Calculated properties

DFT-PBEsol predicts that AgRb2F5 (space group P4/mmm) (-1% [100] uniaxial strain) has a volume of 19.5 Å³ per atom.